{"compound": "MoO((CH₃)₃CN)(ads) on Mo(111)", "method": "RPBE//rev-vdW-DF2", "remark": "the same calculation in rev-vdW-DF2 missed its lab check", "formation energy (against Mo(s), CH4(g), NH3(g), H2O(g) and H2(g)) [eV]": 1.61}
{"compound": "Al(CH₃)₂ClI on the Al-terminated CuAl₂(001) slab (θ phase, initial Cl adatom density 8.2 per nm²)", "system": "1.46 nm² cell", "method": "RPBE//rev-vdW-DF2", "remark": "the same calculation in rev-vdW-DF2 missed its lab check on clean surfaces; the surface itself rearranges; the layer rearranges into a higher form than its reference, and a lower one may exist", "formation energy (against Al(s), CH4(g), HCl(g), HI(g) and H2(g)) [eV]": 0.71, "change in adsorption energy from the clean surface (positive if weaker) [eV]": 2.36}
{"compound": "Ru(CH2C(CH)CH2)(cymene) adsorbed on Ru(0001)", "system": "cymene: p-cymene", "method": "r2SCAN+rVV10//rev-vdW-DF2", "remark": "the same calculation in rev-vdW-DF2 missed its lab check", "formation energy (against Ru(s), CH4(g) and H2(g)) [eV]": 11.52}
{"compound": "an O vacancy near the interface of amorphous HfO2 on amorphous In3GaZn2O8", "system": "1.1 Å into the amorphous HfO2 from interface 1, at a site bonded to 2 Hf + 1 Zn, Fermi level at the VBM of amorphous In3GaZn2O8, against O2 molecules", "method": "HISS", "remark": "one site in one model; a lower structure may be missing; not checked against measurements", "formation energy (charge +2) [eV]": -2.06}
{"compound": "V_N defect in the interface region of Al₂O₃ on Al₀.₂₅Ga₀.₇₅N(0001)", "system": "1.5 Å into the Al0.25Ga0.75N from interface 1, the Ga face, (0001), of Al0.25Ga0.75N against Al2O3, at a site bonded to 1 Al + 3 Ga, Fermi level at the VBM of Al0.25Ga0.75N, against N2 molecules", "method": "HISS", "remark": "one site in one model; the defect moves or rebonds away from this site; not checked against measurements", "formation energy (charge +1) [eV]": 0.15}
{"compound": "NC(O)O/Cu(111) adsorption system", "method": "RPBE//rev-vdW-DF2", "remark": "the same calculation in rev-vdW-DF2 missed its lab check", "formation energy (against NH3(g), CH4(g), H2O(g) and H2(g)) [eV]": 4.75}
{"compound": "COH on the Al/Ni-terminated (110) surface of NiAl", "method": "rev-vdW-DF2", "remark": "this method missed its lab check", "formation energy (against CH4(g), H2O(g) and H2(g)) [eV]": 2.20}
{"compound": "interstitial F in amorphous InGaZnO4 of low density (5.24 g/cm³)", "system": "at a site where it rests at charge -1 as a fluoride ion, with F bonded to In at 2.27 Å, In at 2.29 Å, In at 2.32 Å, Fermi level at the conduction band minimum, against ½F2", "method": "HSE06 (relaxed in HSE06)", "remark": "a learned potential made the glass; not checked against measurements; one site in one model", "formation energy (charge -1) [eV]": -3.25}
{"compound": "NH adsorbed on the Si-terminated TiSi(210) surface (b < c < a)", "method": "RPBE//rev-vdW-DF2", "remark": "the same calculation in rev-vdW-DF2 missed its lab check", "formation energy (against NH3(g) and H2(g)) [eV]": -0.41}
{"compound": "Al(CH₃)₂ClI adspecies on the Al termination of Al₃Ti(110)", "method": "optB88-vdW//rev-vdW-DF2", "remark": "the same calculation in rev-vdW-DF2 missed its lab check", "formation energy (against Al(s), CH4(g), HCl(g), HI(g) and H2(g)) [eV]": -2.84}
{"compound": "AlClI₃ adspecies on the Al termination of Al₃Ta(110)", "method": "optB88-vdW//rev-vdW-DF2", "remark": "the same calculation in rev-vdW-DF2 missed its lab check; a bond is so stretched that an adsorbate may be little more than its pieces", "formation energy (against Al(s), HCl(g), HI(g) and H2(g)) [eV]": -6.68}
{"compound": "Al(CH₃)₃I on the Al/Sc-terminated (111) surface of Al₃Sc", "method": "rev-vdW-DF2", "remark": "this method missed its lab check; an adsorbate has partly split", "formation energy (against Al(s), CH4(g), HI(g) and H2(g)) [eV]": -0.62}
{"compound": "RhCp adsorbed on Rh(211)", "method": "RPBE//rev-vdW-DF2", "remark": "the same calculation in rev-vdW-DF2 missed its lab check", "formation energy (against Rh(s), CH4(g) and H2(g)) [eV]": 5.44}
{"compound": "CH2 adsorbed on Ir(111) precovered with 7.8 CO per nm²", "system": "1.03 nm² cell", "method": "RPBE//rev-vdW-DF2", "remark": "the same calculation in rev-vdW-DF2 missed its lab check on clean surfaces; the layer rearranges into a higher form than its reference, and a lower one may exist", "formation energy (against CH4(g) and H2(g)) [eV]": 1.82}
{"compound": "amorphous indium gallium oxide (In:Ga = 2:1 in atomic ratio) with interstitial oxygen", "system": "at a site where it rests at charge 0 as a peroxide ion, with O bonded to Ga at 2.03 Å, In at 2.17 Å, In at 2.58 Å, and O bonded to Ga at 2.13 Å, In at 2.23 Å, Fermi level at the conduction band minimum, against ½O2", "method": "DD-PBE0", "remark": "a learned potential made the glass; not checked against measurements, and a related check on crystals missed; a single hole may be bound too weakly; one site in one model", "formation energy (charge -1) [eV]": 0.62}
{"compound": "interstitial H near the interface of amorphous HfO2 on amorphous InGa3Zn2O8", "system": "6.3 Å into the amorphous InGa3Zn2O8 from interface 1, bonded to 1 O at charge +1, bonded to 1 Ga + 1 Zn at charge -1, Fermi level at the VBM of amorphous InGa3Zn2O8, against H2 molecules", "method": "HISS", "remark": "one site in one model; includes a wider rearrangement of the stack; not converged with the cell's size; not checked against measurements", "formation energy (charge +1) [eV]": -4.24}
{"compound": "single N-for-O substitution in an amorphous oxide with cation composition In:Ga:Zn = 2:1:1", "system": "at an O site originally bonded to Zn at 1.98 Å, In at 2.07 Å, In at 2.15 Å, In at 2.28 Å, Fermi level at the conduction band minimum, against ½N2 and ½O2", "method": "r2SCAN", "remark": "a learned potential made the glass; not checked against measurements, and a related check on crystals missed; a single hole may be bound too weakly; one site in one model", "formation energy (charge 0) [eV]": 4.92}
{"compound": "SiN adspecies on the Al termination of RuAl(100)", "method": "optB88-vdW//rev-vdW-DF2", "remark": "the same calculation in rev-vdW-DF2 missed its lab check", "formation energy (against NH3(g), SiH4(g) and H2(g)) [eV]": -0.08}
{"compound": "single F-for-O substitution in an amorphous oxide with cation composition In:Ga:Zn = 1:3:2", "system": "at an O site originally bonded to Ga at 1.86 Å, Ga at 1.87 Å, Ga at 2.19 Å, In at 2.30 Å, Fermi level at the conduction band minimum, against ½F2 and ½O2", "method": "HISS", "remark": "a learned potential made the glass; not checked against measurements; one site in one model; the ion has left its site, so it's more like an interstitial near a neutral vacancy", "formation energy (charge -1) [eV]": -0.09}
{"compound": "CH₃C(C)NC on the Co/Si-terminated (100) surface of CoSi", "method": "RPBE//rev-vdW-DF2", "remark": "the same calculation in rev-vdW-DF2 missed its lab check", "formation energy (against CH4(g), NH3(g) and H2(g)) [eV]": 7.04}
{"compound": "F on O's site in amorphous In-Ga-Zn oxide (In:Ga:Zn = 1:2:1)", "system": "at an O site originally bonded to Ga at 1.88 Å, Ga at 1.93 Å, Ga at 1.98 Å, Fermi level at the conduction band minimum, against ½F2 and ½O2", "method": "HISS", "remark": "a learned potential made the glass; not checked against measurements; one site in one model", "formation energy (charge +1) [eV]": -0.48}
{"compound": "single Cl-for-O substitution in an amorphous oxide with cation composition In:Ga:Zn = 1:4:1", "system": "at an O site originally bonded to Ga at 1.88 Å, Ga at 1.89 Å, Ga at 2.00 Å, Fermi level at the conduction band minimum, against ½Cl2 and ½O2", "method": "HSE06 (relaxed in HSE06)", "remark": "a learned potential made the glass; not checked against measurements; one site in one model; may include the glass's own relaxation; includes a lasting rearrangement of the glass", "formation energy (charge +1) [eV]": 2.78}
{"compound": "TiNF₂ on the N/Ti-terminated (100) surface of TiN", "method": "RPBE//rev-vdW-DF2", "remark": "the same calculation in rev-vdW-DF2 missed its lab check", "formation energy (against Ti(s), HF(g), NH3(g) and H2(g)) [eV]": -3.40}
{"compound": "substitutional F on the O site in amorphous Ga-Zn-O (Ga:Zn = 5:1)", "system": "at an O site originally bonded to Ga at 1.81 Å, Ga at 1.87 Å, Ga at 1.96 Å, Fermi level at the conduction band minimum, against ½F2 and ½O2", "method": "HSE06 (relaxed in HSE06)", "remark": "a learned potential made the glass; not checked against measurements; one site in one model", "formation energy (charge +1) [eV]": -0.11}
{"compound": "CHNH2 adsorbed on Al/Ir-terminated IrAl(110)", "method": "r2SCAN+rVV10//rev-vdW-DF2", "remark": "the same calculation in rev-vdW-DF2 missed its lab check", "formation energy (against CH4(g), NH3(g) and H2(g)) [eV]": 0.72}
{"compound": "molecular N₂ interstitial defect in amorphous GaZnO (Ga/Zn = 2/1)", "system": "at a site beside a void where it rests at charge 0 as an N2 molecule, with N bonded to no metal, and N bonded to no metal, Fermi level at the conduction band minimum, against N2 gas", "method": "HSE06", "remark": "a learned potential made the glass; not checked against measurements; without dispersion; one site in one model", "formation energy (charge 0) [eV]": 0.54}
{"compound": "CCHC/Ni(111) adsorption system", "method": "optB88-vdW//rev-vdW-DF2", "remark": "the same calculation in rev-vdW-DF2 missed its lab check", "formation energy (against CH4(g) and H2(g)) [eV]": 4.36}
{"compound": "SiBrCH₃ adsorbed on C54-TiSi₂(111) with Si termination", "method": "r2SCAN+rVV10//rev-vdW-DF2", "remark": "the same calculation in rev-vdW-DF2 missed its lab check", "formation energy (against CH4(g), SiH4(g), HBr(g) and H2(g)) [eV]": -1.17}
{"compound": "NH₂ on the Al/Rh-terminated (110) surface of RhAl", "method": "optB88-vdW//rev-vdW-DF2", "remark": "the same calculation in rev-vdW-DF2 missed its lab check", "formation energy (against NH3(g) and H2(g)) [eV]": -0.55}
{"compound": "Mo(HI)(NH) on β-Mo₂N(001) with both Mo and N atoms in the terminating layer", "method": "optB88-vdW//rev-vdW-DF2", "remark": "the same calculation in rev-vdW-DF2 missed its lab check", "formation energy (against Mo(s), HI(g), NH3(g) and H2(g)) [eV]": -0.04}
{"compound": "SiH₂(ads) on the mixed Mo–Si termination of tetragonal MoSi₂(110)", "method": "RPBE//rev-vdW-DF2", "remark": "the same calculation in rev-vdW-DF2 missed its lab check", "formation energy (against SiH4(g) and H2(g)) [eV]": -0.60}
{"compound": "O at an interstitial site in amorphous In-Ga-Zn oxide (In:Ga:Zn = 10:1:1 at. ratio)", "system": "at a site where it rests at charge 0 as a peroxide ion, with O bonded to In at 2.29 Å, In at 2.37 Å, and O bonded to Zn at 2.07 Å, In at 2.18 Å, In at 2.30 Å, Fermi level at the conduction band minimum, against ½O2", "method": "HSE06", "remark": "a learned potential made the glass; not checked against measurements, and a related check on crystals missed; one site in one model", "formation energy (charge 0) [eV]": 1.13, "formation energy (charge -2) [eV]": -0.16}